Calculated properties

CuSnBi (F-43m), at 3 GPa
functional: HISS
atomic volume: 23.3 Å³ per atom

CaAgRhH6 (F-43m), uniaxially strained by +1.5% along [001]
functional: PET-OMat-S (machine-learned potential)
atomic volume: 9.7 Å³ per atom

SrAu2ZnGa (I-4m2)
functional: vdW-DF-cx
atomic volume: 21.1 Å³ per atom

La3PAs2 (Immm)
functional: MS1
atomic volume: 29.0 Å³ per atom

CsLi2P (Pmmn)
functional: DFT-PBEsol
atomic volume: 24.2 Å³ per atom

InMnGaF6 (P312), (0001)-plane biaxial strain: +1.5%
functional: PBEsol0
atomic volume: 16.5 Å³ per atom

YNiAs (P-6m2)
functional: DFT-HSE06
atomic volume: 18.1 Å³ per atom

Cu2ZnSnS2Se2 (Fmm2)
functional: DFT (LDA)
atomic volume: 20.5 Å³ per atom

B2 CoAl (Pm-3m), +1% biaxial strain in the (111) plane
functional: HSE03
atomic volume: 11.3 Å³ per atom

CaCuBiTe3 (P21/m)
functional: DFT-r2SCAN
atomic volume: 30.6 Å³ per atom

BaSr2ZnSi2O8 (P-3m1), -2.25% biaxial strain in the (11-20) plane
functional: TM
atomic volume: 12.8 Å³ per atom

Ti6PdCu (Pm-3)
functional: PET-OMAD-S (machine-learned potential)
atomic volume: 15.2 Å³ per atom

Si4GeC3 (P-43m), (001)-plane biaxial strain: +0.8%
functional: DFT-r2SCAN
atomic volume: 12.8 Å³ per atom

InGa2BPN3 (Cm)
functional: DFT-r2SCAN
atomic volume: 12.6 Å³ per atom

NaK2I3 (C2/m)
functional: PET-OMAD-S+D3(BJ) (machine-learned potential)
atomic volume: 36.5 Å³ per atom

Sr2SeH2 (I4/mmm)
functional: PET-MAD-S 1.6+D3(BJ) (machine-learned potential)
atomic volume: 19.8 Å³ per atom

Sr2Sn4Sb3As (Cm)
functional: PET-OMAD-S (machine-learned potential)
atomic volume: 30.4 Å³ per atom

ZrMo3Ge2 (I4mm)
functional: DFT-r2SCAN
atomic volume: 17.0 Å³ per atom

CaCd3 (Pm-3m)
functional: DFT (LDA)
atomic volume: 21.8 Å³ per atom

Ni2CuAl (P4/mmm)
functional: SOGGA11
atomic volume: 12.4 Å³ per atom

HfCuSn (P63mc)
functional: optB88-vdW
atomic volume: 18.7 Å³ per atom

Ca10CuAg (I4/mmm), (110)-plane biaxial strain: +1.2%
functional: r2SCAN+rVV10
atomic volume: 36.3 Å³ per atom

FeAg2Cu (P4/mmm)
functional: r2SCAN+rVV10
atomic volume: 14.5 Å³ per atom

In4AlPAs4 (Imm2), +2% uniaxial strain along [100]
functional: r2SCAN+D4
atomic volume: 26.7 Å³ per atom